Calculated properties

HfZrGe2Si2 [F222] by DFT-r2SCAN (remark: doubtful: it includes the strain energy of another functional's geometry) => ΔH_mix relative to ZrGeSi (F222) and HfGeSi (F222) 0.159 meV/atom